Computed values

ordered Mg0.5Hg0.5Cu4P2 (space group C2/m, #12); PET-OMAD-S (machine-learned potential) (remark: doubtful: the cell and its end members may not have kept one structure); excess enthalpy over a mechanical mixture of R-3m MgCu4P2 and R-3m HgCu4P2: 24.33 meV atom⁻¹